Simulation summary

Calculations on Cd substituting for Ag in LuAg (space group Pm-3m) (1 in 16) with PBE yield an electronic DOS in a window of about ±0.4 eV centered on the Fermi energy of 0.609 states/eV per atom.

Calculations on In substituting for Mg in Cd3MgS2Se2 (space group Cmm2) (1 in 4) with r2SCAN yield a lattice parameter along the a axis of 8.471 Å, a cell parameter along the b axis of 8.486 Å, a length of lattice vector c of 5.990 Å, an average bond length at the dopant site (4 nearest neighbors) of 2.607 Å and a volumetric strain based on volume per atom of 1.807 %.

With r2SCAN, we obtain for the (010) surface of InAl2GaAs3Sb (space group Cm) (8.3 Å film) a calculated Eg of 1.3 eV.

With LDA, we obtain for S_Sb in γ-magnesium silver antimonide (1 in 8) an energy of substitution of 0.0 eV.

Calculations on the (100) surface of HfO2 (space group P42/nmc) (8.9 Å film) with r2SCAN (remark: doubtful: it includes the strain energy of another functional's geometry) yield a surface energy per unit area of 1.8 J/m2.

Calculations on the (10-10) surface of δ-AuSn (11.5 Å film) with r2SCAN (remark: doubtful: it includes the strain energy of another functional's geometry) yield a surface energy per unit area of 0.6 J/m2.

With LDA, we obtain for neutral V_Ti in hexagonal Hf3Ti2Ga3 (space group P63/mcm) (32-atom cell) a mean radial shift ⟨Δr⟩ of the defect's first neighbours (negative if inward) of -0.034 Å and a maximum atomic displacement in the host lattice of 0.128 Å.

With HSE06, we obtain for B_Ge (site 1 of 2) in orthorhombic ordered Si0.25Ge0.75O2 (space group Immm) (16.7% B) a calculated largest energy gap near the Fermi level of 3.543 eV, a calculated HOMO-LUMO energy gap ΔEHL of 0.286 eV, a cell spin magnetic moment of 0.999 μ_B and a largest atomic spin magnetic moment of 0.366 μ_B.